formula & space group & method & result \\
\hline
CdZnO2 & Pmn21 & r2SCAN meta-GGA & largest longitudinal piezoelectric stress coefficient 2.01 C/m²; largest longitudinal piezoelectric strain coefficient 54.3 pC/N; largest longitudinal piezoelectric voltage coefficient 221.3 mV m/N; largest piezoelectric shear coefficient 62.2 pC/N; hydrostatic piezoelectric coefficient 13.1 pC/N; largest coupling of a longitudinal thickness vibration 24.1 % \\
Ru$_{6}$Zr$_{2}$B (311) & Fm$\bar{3}$m & DFT (PBEsol) & work function 4.3 eV \\